Crystal	Symmetry	Theory	Specific surface energy [J m⁻²]
Zr12ZnAl3(100) surface	Im-3m	r2SCAN	1.76